Calculated properties

DFT (PBEsol) run on Nb₂CrFe₃ [#194], (10-10) slab, 12.5 Å thick film finished: calculated energy gap = 0.00 eV
r²SCAN+rVV10 run on Y4CoPd [C2/c], (010) surface, 13.1 Å film finished: calculated energy gap = 0.00 eV
HSE06 hybrid DFT run on FePt3Cu2 [Cmmm], (010) surface, 17.5 Å film finished: calculated energy gap = 0.00 eV
PBEsol+SOC run on LaSb, (110)-oriented slab, ca. 15 Å thick, outermost lanthanum exchanged for yttrium finished: calculated energy gap = 0.00 eV